Formula & Space group & System & measured & Theory & Remark & Result \\
\hline
BaAlSiF & P4/nmm & - & - & PET-MAD-S 1.6 (machine-learned potential) & - & volume 22 Å³/atom \\
InMnAu2 & Fm-3m & on the lattice of MgMnAu2 & - & DFT (PBEsol) & - & mean distance to the nearest neighbour 2.767 Å; mean distance from the In site to its 8 nearest neighbours 2.767 Å \\
cubic double perovskite Sr$_{2}$AlNbO$_{6}$ & - & +3.6% strain applied along the [111] axis & - & DD-RSH-CAM & - & calculated smallest direct gap 5.765 eV \\
LiCa2AgCl6 & R3 & - & - & LDA (VWN) & - & hole mass (harmonic mean over directions) 3.230 m_e \\
Hf$_{5}$Mn$_{3}$ & P4/mmm & - & - & PET-OMat-S (machine-learned potential) & - & lowest optical phonon at the zone centre (negative if imaginary) 28.21 cm⁻¹ \\
Rb$_{2}$TeO$_{4}$ & I4/mmm & - & - & DFT (r2SCAN) & - & hole mass (harmonic mean over directions) 2.355 m_e; shear modulus (Hill average) 37.95 GPa; Young's modulus (Hill average) 95.54 GPa; elastic constant C11 190.7 GPa; elastic constant C12 31.53 GPa \\
AgCu2AsSO3 & Cm & - & - & hybrid DFT (HSE06) & - & calculated smallest direct gap 1.409 eV \\
Na2CaHfTe4 & P2/m & (010) plane strained biaxially by +2% & - & DD-PBE0 & - & calculated smallest direct gap 0.875 eV \\
Yb2FeH6 & Fm-3m & - & - & DFT (PBEsol) & 4f levels left out & calculated band gap 1.3 eV \\
Ag$_{3}$AsO$_{4}$ & P$\bar{4}$3n & at 8 GPa & Ag3AsO4 (P-43n) at ambient pressure: density = 6.657 g/cm³ (298 K); Ag3AsO4 (cubic (H2_1), P-43n) at ambient pressure: a = 6.12 Å & DFT (r2SCAN) & - & lattice constant a 5.993 Å; density 7.136 g/cm³; mean distance to the nearest neighbour 1.925 Å; shortest distance from O to its first shell of neighbours 1.700 Å; longest distance from O to its first shell of neighbours 1.700 Å; change in volume -7.203 % \\
AuPdSn4 & I-4m2 & - & - & PBEsol+DMFT & - & largest lasting moment of a d shell in the paramagnet 0.000 μB; largest instantaneous moment of a d shell 0.684 μB; mass enhancement of the quasiparticles 1.003 \\
In$_{4}$GaN$_{4}$As & I$\bar{4}$m2 & - & - & DFT (r2SCAN) & - & volume 17 Å³/atom \\
Co$_{2}$Cu$_{2}$Ni & P$\bar{1}$ & P$\bar{1}$ chemical order, 50% hetero-pairs & - & DFT (PBEsol) & - & density of states within about 0.4 eV of the Fermi level 1.085 states/eV per atom; spin polarisation near the Fermi level -61.54 %; largest spin moment on one atom 1.613 μB; energy relative to the C2/m order 2.378 meV/atom \\
Ga$_{3}$AlPSb$_{3}$ & Pmm2 & - & - & DFT (PBEsol) & without LO-TO splitting & highest zone-center phonon 369 cm-1 \\
AgNi$_{2}$AlTe$_{4}$ & I$\bar{4}$2m & - & - & r²SCAN+rVV10 & - & volume 26 Å³/atom \\
Cd$_{5}$OTe$_{4}$ & I$\bar{4}$m2 & - & - & AK13 & - & hole mass (harmonic mean over directions) 1.292 m_e \\